Simulation summary

ωB97M-V/SMD//B3LYP-D4 predicts that the second transition state of Ge-Si bond rupture in GeH2(OH)-SiH3, modelling SiGe, by OH⁻(aq) with N(CH3)4⁺(aq) (3 further explicit waters, etchant at 1 mol/L, its parts already together, associative path; at this point: Ge-Si breaks) has a Ge-Si WBO (bond to leaving group) of 0.18, a q_IAO(central Ge) of 1.11 e and an IAO atomic charge on the departing Si atom of -0.28 e.